crystal, space group, theory, remark, formation energy referenced to the Imm2 phases of In4AlP5 and In4AlN5 [meV atom⁻¹]
orthorhombic In4AlPN4, Imm2, rev-vdW-DF2, doubtful: it includes the strain energy of another functional's geometry, 91.14
orthorhombic In4AlP2N3, Imm2, SCAN, doubtful: it includes the strain energy of another functional's geometry, 161.1